First-principles data

With PBEsol, we obtain for In substituting for Pb in Pb2TiNbO6 in Fm-3m (1 in 8) (remark: doubtful) a DOS near EF (about ±0.4 eV) of 0.205 states/eV per atom. Calculations on trigonal MoNbP₃Ta in P3m1, #156 with WC yield a DOS near EF (about ±0.4 eV) of 0.363 states/eV per atom. With PBEsol, we obtain for Zn on the Au site in tetragonal AuBa₂ in I4₁/amd, #141 (site fraction 1/8) a DOS near EF (about ±0.4 eV) of 0.954 states/eV per atom. With PBEsol, we obtain for Ru on the Ir site in tetragonal CoIrSi in P4/nmm, #129 (site fraction 1/8) a DOS near EF (about ±0.4 eV) of 1.131 states/eV per atom. Calculations on a neutral Ru-on-Ta antisite in tetragonal Hf₃Ru₂Ta in P4/mmm, #123 (simulation box of 24 atoms) with vdW-DF2 yield a DOS near EF (about ±0.4 eV) of 0.643 states/eV per atom. With HSE06, we obtain for a neutral W-on-Ti antisite in tetragonal AlTi₂W in P4/mmm, #123 (simulation box of 32 atoms) a DOS near EF (about ±0.4 eV) of 0.428 states/eV per atom. Calculations on Zr on the Ti site in tetragonal TeTi₂ in I4/mmm, #139 (site fraction 1/18) with r2SCAN+SOC yield a DOS near EF (about ±0.4 eV) of 0.814 states/eV per atom. With LDA, we obtain for Al on the Sn site in monoclinic Ge₄Sn in C2/m, #12 (site fraction 1/6) a DOS near EF (about ±0.4 eV) of 0.104 states/eV per atom. With PBEsol, we obtain for cubic Cd₃CoO₄ in Pm3̄m, #221 (remark: not the ground state) a DOS near EF (about ±0.4 eV) of 0.526 states/eV per atom, a spin polarization near the Fermi level of -84.79 %, a Voigt–Reuss–Hill shear modulus of 43.82 GPa, an aggregate Young's modulus Y (VRH) of 120.2 GPa, a maximum zone-centre vibrational frequency of the computational cell of 426.1 cm-1 and a max. atomic spin moment ms of 2.590 Bohr magnetons. With PBEsol, we obtain for a neutral Cu-on-Rh antisite (11-fold site) in orthorhombic CuRh₂Sn₂ in Pmma, #51 (simulation box of 30 atoms) a DOS near EF (about ±0.4 eV) of 0.432 states/eV per atom. With HSE06, we obtain for W on the Ti site (site 5 of 5) in rhombohedral Hf₂N₈Ti₅Zr in R3m, #160 (with 20% tungsten) a DOS near EF (about ±0.4 eV) of 0.308 states/eV per atom. Calculations on a neutral Nb vacancy (site 1 of 2) in rhombohedral C₅Hf₂Nb₂Ti in R3m, #160 (simulation box of 40 atoms) with HISS yield a DOS near EF (about ±0.4 eV) of 0.185 states/eV per atom. Calculations on neutral interstitial O in tetragonal Pt₂ScSrZn in I4̄m2, #119 (simulation box of 25 atoms) with LDA yield a DOS near EF (about ±0.4 eV) of 0.480 states/eV per atom. Calculations on a neutral Zn vacancy in tetragonal Ag₂CaZn₂ in I4/mmm, #139 (simulation box of 25 atoms) with MS-B86bl yield a DOS near EF (about ±0.4 eV) of 0.432 states/eV per atom. Calculations on orthorhombic N₄NbTiW₂ in Pmm2, #25 with r2SCAN+rVV10 yield a DOS near EF (about ±0.4 eV) of 0.305 states/eV per atom. With rVV10, we obtain for Ti2Pt2Se7Te in Pm a DOS near EF (about ±0.4 eV) of 0.448 states/eV per atom. Calculations on a neutral W-on-Pt antisite (next to 9 Pt and 3 W) in WPt5 in R32 (24-atom cell) with PBEsol yield a DOS near EF (about ±0.4 eV) of 0.889 states/eV per atom. Calculations on B on the N site in orthorhombic CNNb₂ in Cmc2₁, #36 (site fraction 1/8) with r2SCAN yield a DOS near EF (about ±0.4 eV) of 0.578 states/eV per atom. With PBEsol, we obtain for V2Ru3 in I4/mmm a DOS near EF (about ±0.4 eV) of 0.925 states/eV per atom. With MVS, we obtain for monoclinic AsLa₁₂PS₁₀ in C2/m, #12 a DOS near EF (about ±0.4 eV) of 0.474 states/eV per atom. With r2SCAN, we obtain for a neutral B vacancy in hexagonal uranium diboride in P6/mmm, #191 (simulation box of 36 atoms) a DOS near EF (about ±0.4 eV) of 1.023 states/eV per atom. With LDA, we obtain for trigonal Au₄Ga₃Sn₃ in P3m1, #156 (remark: doubtful) a DOS near EF (about ±0.4 eV) of 0.355 states/eV per atom. Calculations on tetragonal AuPd₁₄Zr in P4/mmm, #123 with mTASK yield a DOS near EF (about ±0.4 eV) of 1.079 states/eV per atom. Calculations on hexagonal C₂GeNb₄Sb in P6̄m2, #187 with HSE03 yield a DOS near EF (about ±0.4 eV) of 0.396 states/eV per atom.